1. BaSrHgAs₂ (P3m1): DFT-PBE (remark: doubtful) density of states within about 0.2 eV of the Fermi level 0.099 states/eV per atom
2. RuIr (P-6m2), (11-20) surface, 6.8 Å film: DFT-PBEsol density of states within about 0.2 eV of the Fermi level 1.433 states/eV per atom
3. Sr2Pt2Cd (Immm), (100) surface, 9.1 Å film: DFT-PBE (remark: doubtful) density of states within about 0.2 eV of the Fermi level 0.447 states/eV per atom
4. K (Im-3m), (111) surface, 7.6 Å film: RPBE density of states within about 0.2 eV of the Fermi level 0.875 states/eV per atom
5. C40 niobium disilicide, (0001) facet, 10.9 Å film: DFT-PBEsol density of states within about 0.2 eV of the Fermi level 0.752 states/eV per atom
6. LaRhGe₃ (I4mm), (100) facet, 6.6 Å film: DFT-PBEsol density of states within about 0.2 eV of the Fermi level 0.368 states/eV per atom
7. TiMoN₂ (P3̄m1), (101̄0) facet, 7.3 Å film: rVV10 density of states within about 0.2 eV of the Fermi level 0.580 states/eV per atom
8. TiSe (P63/mmc), (10-10) surface, 11.6 Å film: DFT-PBEsol density of states within about 0.2 eV of the Fermi level 0.921 states/eV per atom